DFT results

Q: What does transition-state theory on rev-vdW-DF2//r2SCAN+rVV10 give for the reaction GeCl2(g) + Cl* → GeCl3* (insertion in a surface bond) at a surface Ge atom next to Ge on Cl-covered Si(001)-2×1 (2.36 nm² cell) (remark: not checked against measurements)?
A: The log k (base 10, s⁻¹) referenced to the adsorbed state, T = 800 °C is 8.8.

Q: What does transition-state theory on ωB97M-V//r2SCAN+rVV10 give for the reaction O-WF5* + H2O + H2O → O-WF4(OH)* + HF + H2O (co-reactant's ligand exchange; following O-H* + WF6 → O-WF5* + HF; the grafted W is bonded to one O of the surface) on alpha-cristobalite SiO₂ (101) surface, single silanol coverage 4.9 /nm² (1.63 nm² cell) (remark: r2SCAN+rVV10 missed its lab check on barriers; the products lie above the transition state)?
A: The log k (base 10, s⁻¹) referenced to the adsorbed state, T = 100 °C is 0.6, the log k (base 10, s⁻¹) referenced to the adsorbed state, T = 200 °C is 3.0, the log k (base 10, s⁻¹) referenced to the adsorbed state, T = 300 °C is 4.5 and the log k (base 10, s⁻¹) referenced to the adsorbed state, T = 400 °C is 5.5.

Q: What does transition-state theory on ωB97M-V//r2SCAN+rVV10 give for the reaction Cl* + H* → HCl(g) (recombinative desorption) with one atom from each of two neighbouring top atoms that aren't dimerised (SiH-Cl and SiH-H) on hydrogen-passivated (2×1) reconstruction of the silicon (001) surface, outside the reaction site (2.36 nm² cell) (remark: r2SCAN+rVV10 missed its lab check on barriers; a lower path may exist)?
A: The log k (base 10, s⁻¹), 400 °C is -4.3, the log k (base 10, s⁻¹), 600 °C is -0.4, the log k (base 10, s⁻¹), 800 °C is 2.1 and the log k (base 10, s⁻¹), 1000 °C is 3.9.